Computed values

We ran HSE06 on a neutral Ca-on-Sr antisite in SrCaPd4In2 in P-6m2 (32-atom cell) and found that its density of states within about 0.4 eV of the Fermi energy is 0.397 states/eV per atom.